Simulation summary

compound & space group & case & method & remark & result & experiment \\
\hline
GeSi2N4(010) surface & P21/m, no. 11 & 7.4 Å thick film & PBE+D3(BJ) & - & CBM depth below vacuum 4.75 eV & - \\
AuPTeI & Pmc21, no. 26 & - & PET-OMat-S (machine-learned potential) & doubtful: the cell and its end members may not have kept one structure & mixing enthalpy with respect to Pmma AuTe2I and Pmma AuP2I 26.26 meV per atom & - \\
NbPbS2 & P63/mmc, no. 194 & - & PBE & - & near-Fermi-level density of states (DOS, window half-width ≈ 0.4 eV) 0.331 states/eV per atom & - \\
KCoO2 & Cmme, no. 67 & lead substituting for cobalt (Pb(Co)), substituted fraction x = 1/8 & LDA & - & ΔE_sub 0.90 eV & - \\
ordered Ta0.5Nb0.5Sb & Imm2, no. 44 & - & PET-OMAD-S (machine-learned potential) & - & formation energy -0.13 eV atom⁻¹ & - \\
TaNbWSe6 & Cm, no. 8 & - & SevenNet-l3i5 (machine-learned potential) & doubtful: it includes the strain energy of another functional's geometry & formation energy -0.72 eV atom⁻¹ & - \\
quartz (SiO2) & P3221, no. 154 & (0001) facet, 7.3 Å thick film & MACE-MPA-0 (machine-learned potential) & - & surface formation energy 2.20 J/m² & SiO2 (quartz, P3121): mean surface energy = 0.78 J/m² (powder) \\
GaS & P-6m2, no. 187 & 2D sheet, thickness 1 layer & PBE+D3(BJ) & - & IP 6.26 eV & GaS (P63/mmc): ionisation energy = 6.5 eV \\
Pb5SeTe4 & Fmmm & Ag substituting for Pb (next to 4 Se and 2 Te), 1 in 15 & vdW-DF-C09 & doubtful: it includes the strain energy of another functional's geometry & ΔE_sub 2.09 eV & - \\
Co2NiSi6(100) surface & I4/mmm, no. 139 & 5.7 Å thick film & PBE & - & surface formation energy 1.63 J/m² & - \\
rocksalt TiC & - & boron substituting for carbon (B(C)), substituted fraction x = 1/16 & PBEsol & - & ΔE_sub 1.16 eV & - \\
gamma-GaSe & - & 2D sheet, thickness 1 layer & r²SCAN+D3(BJ) & - & CBM depth below vacuum 3.49 eV & GaSe (phase not stated): electron affinity = 3.35 eV \\